Calculations on InSbGaAl2As5 in Cm with PW91 (remark: doubtful: it includes the strain energy of another functional's geometry) yield an alloy formation enthalpy from the Cm parent compounds In₂GaAl₂As₅ and Sb₂GaAl₂As₅ of 25.23 meV atom⁻¹.